First-principles data

When CsLiTa2O6 (R3m) is calculated with DFT (PBEsol), the m_h* (harmonic average over directions) is 1.592 mₑ. When orthorhombic cesium copper bromide CsCu2Br3 (No. 63) is calculated with GLLB-SC, the m_h* (harmonic average over directions) is 1.569 mₑ. When monoclinic lithium lead oxide Li2PbO2 (No. 15) is calculated with DFT (PBE) (remark: doubtful), the m_h* (harmonic average over directions) is 1.529 mₑ. We ran TPSS on a sheet of BiSbS3 (remark: doubtful) and found that its m_h* (harmonic average over directions) is 1.346 mₑ. We ran PW91 on orthorhombic Na2YTe2F (No. 65) and found that its m_h* (harmonic average over directions) is 0.680 mₑ. We ran DFT (PBEsol) on monoclinic tantalum vanadium oxide TaVO5 (No. 10) (under 5 GPa pressure) and found that its m_h* (harmonic average over directions) is 1.827 mₑ. We ran DFT (LDA) on hexagonal AlBNAs (No. 187) (biaxial ε_∥ = -0.5%, (0001) plane) and found that its m_h* (harmonic average over directions) is 0.204 mₑ, its strain-induced change in total energy is 1.393 meV per atom and its average of the two in-plane principal stresses (tension taken as positive) is -2.876 GPa. We ran DFT (PBEsol) on trigonal cesium gold sulfide Cs4Au6S5 (No. 157) and found that its m_h* (harmonic average over directions) is 2.901 mₑ.